DFT results

We ran r2SCAN meta-GGA on Nb2ZnZr3 in P4mm, tetragonal and found that its mass density is 7.28 g/cm³, its ΔE vs. competing phases is 27 meV per atom, its E_coh per atom is 5.30 eV/atom and its density of states at the Fermi level is 1.00 per eV per atom.
We ran r2SCAN meta-GGA on Tm2GaAs2 in P4/nmm and found that its mass density is 8.35 g/cm³, its ΔE vs. competing phases is 146 meV per atom and its density of states at the Fermi level is 0.19 per eV per atom.
When B2CaCo2 in Fddd, orthorhombic is calculated with r2SCAN meta-GGA, the mass density is 5.00 g/cm³, the E_coh per atom is 5.08 eV/atom and the density of states at the Fermi level is 0.204 per eV per atom.
We ran rev-vdW-DF2 on Sb5Te11 in R-3m, rhombohedral and found that its mass density is 6.30 g/cm³, its ΔE vs. competing phases is 35 meV per atom and its density of states at the Fermi level is 0.32 per eV per atom.